Calculated properties

(110) MgO/BeO superlattice in the rock-salt structure, 2:2 cation layers per repeat, no external stress / HSE06 on r²SCAN+rVV10 geometries (remark: not checked against measurements; the rock-salt cell is probably only metastable) / formation energy from 0.5 MgO (rock salt) + 0.5 BeO (wurtzite): 421.7 meV per formula unit